Computed values

Mg2ZrSnO6 (space group R3) was studied in MACE-MPA-0 (machine-learned potential), where its shear modulus (Hill average) equals 84.02 GPa, its Young's modulus (Hill average) equals 213.8 GPa, its elastic constant C11 equals 277.0 GPa, its elastic constant C12 equals 109.8 GPa, its elastic constant C13 equals 97.12 GPa and its elastic constant C33 equals 249.3 GPa.
Ti4Pb2O9F2 (space group C2/m) ((010) in-plane biaxial strain of +2%) was studied in PBE0, where its theoretical smallest direct gap equals 4.763 eV.
RuAgCsCl6 (space group P312) was studied in r²SCAN, where its formation energy equals -1.1 eV per atom.
Ga2PN (space group Amm2) was studied in r²SCAN+rVV10, where its formation energy equals -0.1 eV per atom.
A freestanding sheet of bismuth(III) oxybromide was studied in GGA-PBEsol, where its mean in-plane Young's modulus of the sheet equals 87.35 N/m.
Within MACE-MPA-0 (machine-learned potential), Al3SiCP2N (space group Pm) is found to have a formation energy of -0.6 eV per atom.
Within r²SCAN, GaInNAs (space group Pmm2) is found to have a density of 6.087 g/cm³, a mean distance to the nearest neighbour of 2.248 Å, a lattice constant a of 3.764 Å, a lattice constant b of 3.822 Å, a lattice constant c of 15.56 Å and a mean distance from the N site to its 4 nearest neighbours of 2.147 Å.
KCsS (space group Pnma) (lattice parameters set to RbKS values) was studied in PET-OMat-S+D3(BJ) (machine-learned potential), where its shear modulus (Hill average) equals 10.36 GPa, its Young's modulus (Hill average) equals 27.52 GPa, its Poisson's ratio (Hill average) equals 0.328, its longitudinal speed of sound in a polycrystal equals 3.365 km/s, its transverse speed of sound in a polycrystal equals 1.704 km/s and its elastic Debye temperature equals 179.8 K.